compound & symmetry & theory & remark & result \\
\hline
Hf$_{2}$Ag$_{3}$Au & P4mm, tetragonal & DFT-r2SCAN & - & magnetic moment 0.00 μB per atom \\
Sc2WC2 & C2/c & DFT-r2SCAN & - & states at Fermi level with spin-orbit coupling 0.40 per eV per atom; cohesive energy with spin-orbit coupling 6.73 eV/atom \\
WMo$_{2}$ & P$\bar{1}$, triclinic & DFT-r2SCAN & - & field gradient Vzz (W) -2.59 ×10²¹ V/m²; field gradient's asymmetry (W) 0.98 \\
Y$_{5}$ScZn$_{6}$ & Cmmm, orthorhombic & DFT-r2SCAN & - & formation energy -0.38 eV per atom \\
C$_{21}$H$_{14}$F$_{2}$O$_{2}$ & P$\bar{1}$, triclinic & r2SCAN+rVV10 & - & electrons per atom (filled shells, F 2p) 5.3; band centre from the valence band top (filled shells, F 2p) -6.15 eV \\
RbSb(AsO$_{4}$)$_{2}$ & P$\bar{3}$, trigonal & DFT-r2SCAN & - & electron effective mass 0.64 electron masses \\
UW$_{3}$O$_{11}$ & Pmma, orthorhombic & r2SCAN+U & - & states at the Fermi level per eV per atom of its element (U 6d) 0.005; states at the Fermi level per eV per atom of its element (U 5f) 0.097; states at the Fermi level per eV per atom of its element (W 5d) 0.27; states at the Fermi level per eV per atom of its element (O 2p) 0.019 \\
Ta4CN & C2/m & DFT-r2SCAN & - & mean interband ε2 from 800 to 2500 nm 22 \\
Rb2LuCuCl6 & Fm-3m & r2SCAN+rVV10 & - & electron density of states mass 0.35 m_e; effective density of conduction states at 300 K 5.2e+18 per cm³; distance to the next conduction band 0.18 eV; hole mass 2.4 m_e; hole density of states mass 14 m_e; effective density of valence states at 300 K 1.3e+21 per cm³ \\
Tl$_{2}$AgNpCl$_{8}$ & P2/m, monoclinic & r2SCAN+rVV10 & - & nearest neighbours (Ag–Cl) 2.40 Å; nearest neighbours (Np–Cl) 2.60 Å; nearest neighbours (Tl–Cl) 3.03 Å \\
B2 YbAu & - & DFT-r2SCAN & - & plasma frequency 5.53 eV; rms Fermi velocity 5.38 ×10⁵ m/s; resistivity times mean free path 9.11 ×10⁻¹⁶ Ω m² \\
MnFe$_{6}$P$_{4}$ & P$\bar{6}$m2, hexagonal & DFT-r2SCAN & - & magnetisation 1.21 T; spin polarisation at Fermi level -22 % \\
Ti$_{4}$MnRh & P4/mmm, tetragonal & DFT-r2SCAN & - & mean Bader basin volume (Ti) 12.6 Å³; mean Bader basin volume (Mn) 18.2 Å³; mean Bader basin volume (Rh) 21.4 Å³ \\
AgHfO(AsO$_{4}$) & C2/c, monoclinic & DFT-r2SCAN & - & distance to the next valence band 0.07 eV \\
SrMnGe$_{2}$ & P2$_{1}$/m, monoclinic & DFT-r2SCAN & - & states at the Fermi level per eV per atom of its element (Sr 4d) 0.24; states at the Fermi level per eV per atom of its element (Mn 3d) 0.37; states at the Fermi level per eV per atom of its element (Ge 4s) 0.032; states at the Fermi level per eV per atom of its element (Ge 4p) 0.28 \\
BiCu3O2(SeO3)2I & Pmmn & r2SCAN+rVV10 & - & hole mass within layers 1.1 m_e; hole density of states mass 3.9 m_e; effective density of valence states at 300 K 2e+20 per cm³; distance to the next valence band of its spin 0.00 eV; distance to the valence top of the other spin 0.10 eV \\
Fe$_{5}$NiPt$_{2}$ & Pbam, orthorhombic & DFT-r2SCAN & - & states at the Fermi level 0.76 per eV per atom \\
PtAu$_{2}$F$_{6}$ & P2$_{1}$/c, monoclinic & r2SCAN+rVV10 shifted to the HSE06 gap & - & refractive index at 589 nm (at 32° from c) 2.00; refractive index at 589 nm (along b) 3.18; refractive index at 589 nm (at 40° from a) 3.24 \\
Ba$_{2}$Pa$_{2}$O$_{7}$ & Imma, orthorhombic & DFT-r2SCAN & - & nearest neighbours (Pa–O) 2.10 Å; nearest neighbours (Ba–O) 2.57 Å \\
K$_{3}$AgMnCl$_{6}$ & R$\bar{3}$c, rhombohedral & DFT-HSE06 & - & calculated band gap 4.86 eV \\
Zr$_{2}$NbGa & P4/mmm, tetragonal & DFT-r2SCAN & - & calculated band gap 0.00 eV \\
SrN & C2/m, monoclinic & DFT-r2SCAN & - & elastic constant (C11) 75.9 GPa; elastic constant (C12) 17.2 GPa; elastic constant (C13) 27.5 GPa; elastic constant (C22) 93.6 GPa; elastic constant (C23) 25.0 GPa; elastic constant (C33) 102 GPa \\
ordered Rb$_{1.5}$Li$_{0.5}$NpSe$_{3}$ & C2/m, monoclinic & r2SCAN+rVV10 shifted to the HSE06 gap & - & refractive index at long wavelengths 2.26; electronic permittivity 5.13; refractive index at 589 nm 2.46; birefringence at long wavelengths 0.158; birefringence at 589 nm 0.278; onset of direct absorption at 1 per μm 2.34 eV \\
Ag$_{4}$Zn & I4/mmm, tetragonal & DFT-r2SCAN & - & unscreened plasma energy of free electrons 8.72 eV; plasmonic quality −ε1/ε2 at 633 nm 5.9; sunlight absorbed by an opaque piece 11 %; daylight through a 10 nm film 49 %; width of hyperbolic range 0.00 eV; mean interband ε2 from 800 to 2500 nm 15 \\
LiHoAuAl & F-43m & DFT-r2SCAN & 4f levels left out & energy above hull 0.0 meV/atom; density 9.07 g/cm³; formation energy with spin-orbit coupling -0.694 eV/atom \\
Cu$_{2}$ZrSe$_{3}$ & C2/m, monoclinic & DFT-HSE06 & - & calculated band gap 1.06 eV \\
TlBi2O4Br & P4/mmm & DFT-r2SCAN & - & shear modulus 21.0 GPa; Young's modulus 57.4 GPa; Poisson ratio 0.37; density 9.08 g/cm³; hydrostatic bulk modulus 64.7 GPa; universal anisotropy index 12 \\
Ho$_{3}$Rh$_{3}$Ga$_{8}$ & Immm, orthorhombic & DFT-r2SCAN & - & bulk modulus 107 GPa \\
YbU4N5 & R-3m & DFT-r2SCAN & - & volume 14.7 Å³ per atom \\
Y3AgIn2 & P-3m1 & DFT-r2SCAN & - & field gradient Vzz (Ag) 0.52 ×10²¹ V/m²; field gradient's asymmetry (Ag) 0.00 \\
L12 AgAu$_{3}$ & - & DFT-r2SCAN & - & elastic constant (C11) 159 GPa; elastic constant (C12) 131 GPa; elastic constant (C44) 32.4 GPa \\
RbScSnCl$_{6}$ & P312, trigonal & r2SCAN+rVV10 & - & density 2.68 g/cm³ \\